Computed values

Crystal	Symmetry	System	Functional	Remark	Result
monoclinic Al4TiO8	C2/m	neutral Al monovacancy, Wyckoff 4i, x = 0.46, y = 0, z = 0.29, aluminum-rich growth	r²SCAN	-	formation energy before relaxation 13.45 eV; Δμ_tot 3 Bohr magnetons
triclinic Sr5Mo2N7	P-1	Sr monovacancy, 2i, frac. coords. 0.1 0.21 0.42, growth conditions minimizing the defect's E_form	r2SCAN with HSE06 band edges	further charges may be stable	defect formation energy at the valence band maximum (q = -1) 2.45 eV; defect formation energy at the valence band maximum (q = -2) 3.45 eV
InGaZnO4	P2/m	Al on Ga's site next to interstitial H, an ordered alloy	r²SCAN	-	E_bind (positive if bound) for (Al_Ga-H_i)^{+1} from Al_Ga^{0} + H_i^{+1} 0.02 eV
rhombohedral potassium hexafluoroarsenate (KAsF6)	R-3	(11-20) face, F termination above F and F	r²SCAN	-	theoretical surface electronic gap 6.42 eV
monoclinic bismuth titanate (Bi4Ti3O12)	Pc	N dopant on an O site, under growth conditions most conducive to the defect, on the 2a site at (0.36, 0.48, 1.0)	r2SCAN with HSE06 band edges	-	defect formation energy at the valence band maximum (q = +3) 0.40 eV; defect formation energy at the valence band maximum (q = +2) 1.29 eV; defect formation energy at the valence band maximum (q = 0) 3.55 eV; defect formation energy at the valence band maximum (q = -1) 4.66 eV
tetragonal Zn3BeSe4	I-42m	vanadium dopant on a Zn site, Wyckoff position 4d (0, 0.5, 0.25)	r2SCAN with HSE06 band edges	-	no-phonon line energy for hole trapping by the defect in charge state 0 1.49 eV; relaxation energy E_rel (hole capture, initial charge 0) 0.39 eV; mean phonon energy of the q → q + 1 hole-capture transition with q = 0 28 meV; S (Huang–Rhys, lower bound) for h⁺ capture at q = 0 13.9; crossing-point barrier for nonradiative multiphonon hole capture by the center in charge state 0 0.76 eV; peak emission energy E_em for hole capture at charge 0 (if radiative) 1.10 eV
Sr2BiV3O11	P-1	O vacancy, site 2i at 0.47 0.66 0.41	HSE06	further charges may be stable	(+2/+1) level relative to the valence band maximum 2.38 eV; (+2/+1) level's depth below the conduction band minimum 1.66 eV
trigonal manganese ditelluride (MnTe2)	P-3m1	-	r2SCAN+rVV10	-	Mn–Te nearest-neighbor distance 2.72 Å
zirconia (ZrO2)	-	V_Zr-mediated La_Zr diffusion, monoclinic, -5 charge state	HSE06	this method missed its lab check	E_mig for diffusion along [0 0 1] 2.78 eV
BaUO4	Pbcm	(010) surface, ending in 2 O over O, from the bulk band edges	r²SCAN	-	IP 5.65 eV
orthorhombic ScZr6Co2	Immm	-	r²SCAN	-	volume per atom 20.3 A^3/atom
orthorhombic Ba2Ga6O11	Pnnm	self-trapped hole polaron	r²SCAN	-	energy gain of the trapped state over the delocalized state 0.99 eV; trap level above the valence band edge 2.23 eV; energy cost of the lattice distortion 1.24 eV
beta-brass (CuZn)	Pm-3m	dilute Mn solute	r²SCAN	it replaces Zn; with a chemical potential of -0.18 eV for the replaced atom	solution energy relative to the elemental solute 0.07 eV
orthorhombic LaPdIn4	Cmcm	neutral La monovacancy, La-rich chemical potentials	r²SCAN	-	defect formation energy 2.96 eV
C9H6CoN6O2	C2/m	(100) surface, ending in N over N	r2SCAN+rVV10	-	surface energy γ 0.18 J/m²
monoclinic CuAlTeSe	Cc	F dopant on a Se site, under the most favorable growth conditions for the defect	r2SCAN with HSE06 band edges	further charges may be stable	defect formation energy at the valence band maximum (q = +1) 1.39 eV; defect formation energy at the valence band maximum (q = -1) 4.09 eV
lammerite (Cu3(AsO4)2)	P21/c	(010) surface, ending in 2 O over Cu	r²SCAN	-	theoretical surface electronic gap 1.01 eV
MgFeAlO4	P4122	(001) surface, ending in half a plane of Mg over O	r2SCAN+U	-	displacement of surface magnesium atoms away from the middle of the slab -0.68 Å
trigonal CdZnTe2	P3m1	interstitial H	r2SCAN+rVV10 with HSE06 band edges	-	(+1/-1) level relative to the valence band maximum 0.87 eV; (+1/-1) level's depth below the conduction band minimum 0.82 eV
ReI3	P21/m	F on I's site, site 2e at 0.46 0.25 0.56, in equilibrium with the phases into which the crystal would decompose	r2SCAN+rVV10 with HSE06 band edges	-	defect formation energy at the valence band maximum (q = 0) 0.32 eV
monoclinic sodium zinc phosphate (NaZnPO4)	P21/c	Pm dopant on a Na site, under the most favorable growth conditions for the defect	r2SCAN with HSE06 band edges	further charges may be stable	midgap formation energy 1.55 eV
monoclinic V4As3(20-1) surface	C2/m	V termination above VAs	r²SCAN	-	work function Φ 3.58 eV
low-temperature Ru2Ge3	-	P dopant on a Ge site, 8d site (0.07, 0.22, 0.96), growth conditions most favorable to the defect	r2SCAN with HSE06 band edges	-	defect formation energy at the valence band maximum (q = +1) 0.08 eV; defect formation energy at the valence band maximum (q = 0) 0.95 eV
tetragonal BaAuSn3(001) surface	I4mm	Au termination above 2 Sn	r²SCAN	-	work function Φ 4.48 eV
orthorhombic BaSi6N8	Imm2	Si monovacancy, Wyckoff 4d, x = 0, y = 0.37, z = 0.48, most favourable chemical potentials for this defect	r2SCAN with HSE06 band edges	-	defect formation energy at the valence band maximum (q = +4) 5.63 eV; defect formation energy at the valence band maximum (q = +3) 6.17 eV; defect formation energy at the valence band maximum (q = +2) 6.53 eV; defect formation energy at the valence band maximum (q = +1) 7.35 eV; defect formation energy at the valence band maximum (q = -1) 9.12 eV; defect formation energy at the valence band maximum (q = -2) 11.04 eV
2H-tungsten diselenide	-	O–P complex (O_Se–P_Se)	HSE06	at or just beyond a band edge in HSE06	(+1/0) level relative to the valence band maximum -0.10 eV; (+1/0) level's depth below the conduction band minimum 1.55 eV
triclinic magnesium pyrosulfate (MgS2O7)	P-1	(01-1) face, O termination above S and O, from the bulk band edges	r²SCAN	-	EA 3.03 eV
Bi2O2Te0.875Se0.125	I4/mmm	chemically disordered alloy	r²SCAN	-	enthalpy of formation -0.96 eV per atom
orthorhombic Dy2ZnS4	Pnma	Zn antisite on the Dy site, Wyckoff position 4a (0, 0, 0)	r2SCAN with HSE06 band edges	-	emission linewidth at 300 K for electron capture by the 0 charge state 0.44 eV
monoclinic HZO (HfZrO4)	Pc	Sr–W complex (Sr_Hf–W_Hf), ordered alloy phase	HSE06	some electrons of Sr_Hf–W_Hf(-5) may be the host's own; Sr_Hf–W_Hf(-5) may not be converged	(-3/-5) level relative to the valence band maximum 5.18 eV; (-3/-5) level's depth below the conduction band minimum 0.41 eV
hexagonal La3ZnGaSe7	P63	Al dopant on a Zn site	r2SCAN+rVV10 with HSE06 band edges	-	0–0 transition energy for electron capture starting from charge state +1 1.24 eV; lattice reorganization energy λ (e⁻ capture, initial q = +1) 0.57 eV; mean energy of the phonons coupled to electron capture by a center of charge +1 15 meV; lower limit on the Huang–Rhys factor for electron capture by a center of charge +1 37.6; classical electron capture barrier ΔE_b (initial charge +1) 0.19 eV; luminescence band maximum for radiative capture of an electron by the defect with charge +1 0.67 eV
ScAl3N4	Cm	Sc vacancy	r2SCAN with HSE06 band edges	further charges may be stable	(+3/+2) level relative to the valence band maximum 1.33 eV; (+3/+2) level's depth below the conduction band minimum 3.70 eV; (+2/0) level relative to the valence band maximum 1.54 eV; (+2/0) level's depth below the conduction band minimum 3.48 eV; (0/-1) level relative to the valence band maximum 2.23 eV; (0/-1) level's depth below the conduction band minimum 2.80 eV